Simulation summary

When P on S's site beside a vacancy of S across the layer in free-standing monolayer 2H-WS<sub>2</sub> is calculated with HSE06 (remark: not checked against measurements), the binding energy (positive if they attract) (between neutral defects) is 0.18 eV. When V_Pd–V_Si complex in Pd<sub>2</sub>Si in P-62m is calculated with PBEsol (remark: not checked against measurements; may depend on the cell's size; the crystal distorts easily, so it may depend on the cell), the binding energy (positive if they attract) (Si vacancy and Pd vacancy) is 0.06 eV. When ruthenium-on-aluminum-site plus aluminum monovacancy pair in RuAl in Pm-3m is calculated with r2SCAN (remark: not checked against measurements; its lowest form is Ru vacancy plus 2 × Ru on Al's site; uses lower magnetic states in which it wasn't relaxed), the binding energy (positive if they attract) (Ru vacancy and 2 × Ru on Al's site) is 0.36 eV. When Zr-doped 2H-WSe<sub>2</sub> monolayer (free-standing) with Zr replacing W and a neighbouring adsorbed H atom is calculated with HSE06 (remark: the same atoms are lower as another defect; not checked against measurements), the binding energy (positive if they attract) (between neutral defects) is 1.60 eV. We ran HSE06 on vanadium on Mo's site beside a vacancy of Te in free-standing monolayer 2H-MoTe<sub>2</sub> (remark: not checked against measurements) and found that its binding energy (positive if they attract) (between neutral defects) is 0.43 eV. We ran RPBE on aluminum-on-vanadium-site plus vanadium monovacancy pair in Al<sub>3</sub>V in I4/mmm (Strukturbericht D0_22) (remark: not checked against measurements; uses lower magnetic states in which it wasn't relaxed) and found that its binding energy (positive if they attract) (V vacancy and Al on V's site) is 0.10 eV. When Al-Sc divacancy in Al2Sc in Fd-3m is calculated with RPBE (remark: not checked against measurements), the binding energy (positive if they attract) (Al vacancy and Sc vacancy) is 0.18 eV. When In on Sn's site beside a vacancy of S in free-standing monolayer 1T-SnS2 is calculated with HSE06 (remark: not checked against measurements), the binding energy (positive if they attract) (between neutral defects) is 1.70 eV.